Computed values

chalcopyrite cadmium silicon arsenide in #122, +2% (100) biaxial strain; HSE06 (remark: without LO-TO splitting); ω_max(Γ) 384 cm⁻¹